DFT results

DFT (PBEsol) run on boundary self-diffusion in fcc Al along the Σ5 (210)[001] STGB (remark: the same calculation in r2SCAN missed its lab check) finished: sum of migration energy along [001] and any defect formation energy = 0.51 eV, sum of migration energy along [1-20] and any defect formation energy = 0.70 eV
DFT (r2SCAN) run on intergranular diffusion of In along the Σ9 (221)[1-10] symmetric tilt boundary in fcc Cu (remark: this method missed its lab check; may depend on the cell's width) finished: sum of migration energy along [11-4] and any defect formation energy = 1.29 eV, change in diffusion activation energy from bulk to boundary (direction of lowest activation energy) = -0.82 eV, activation energy in the easiest direction minus the bulk value, plus the segregation energy = -1.29 eV
DFT (r2SCAN) run on B diffusion along the Σ3 (112)[1-10] symmetric tilt grain boundary in bcc Mo (remark: this method missed its lab check) finished: sum of migration energy along [1-10] and any defect formation energy = 1.80 eV, sum of migration energy along [11-1] and any defect formation energy = 1.86 eV, change in diffusion activation energy from bulk to boundary (direction of lowest activation energy) = 0.52 eV, activation energy in the easiest direction minus the bulk value, plus the segregation energy = -0.80 eV